First-principles data

ScZr3Pd12 (space group P4/mmm) was studied in r2SCAN, where its worst-axis resistivity scaling figure of merit ρ_0 × λ equals 57.4 ×10⁻¹⁶ Ω m².